Calculated properties

Task: estimate the r²SCAN result for an In<sub>2</sub>TeMoO<sub>8</sub>(010) slab (space group Cmmm, no. 65) (10.4 Å film).
Answer: EA 5.35 eV

Task: estimate the r²SCAN result for the (10-11) surface of NaMnCl3 (space group R-3) (21.6 Å film).
Answer: ionisation energy 5.89 eV

Q: What does PET-MAD-S 1.6 (machine-learned potential) give for V<sub>Pt</sub><sup>0</sup> (site 3 of 4) in SnPt<sub>9</sub>Mg<sub>2</sub> (space group P4/mmm, no. 123) (24-atom cell, from the pure elements)?
A: The E<sub>form</sub> is 1.70 eV.

Task: estimate the HSE result for a (10-10)-cut slab of NiCo<sub>5</sub>Fe<sub>6</sub> (about 10 Å thick ({211} on the underlying cubic axes), with Ru for the outermost Fe) (remark: doubtful: the cells may differ in a second way, such as a distortion that only some of them made, so their differences needn't come from the stated change).
Answer: work function Φ 4.14 eV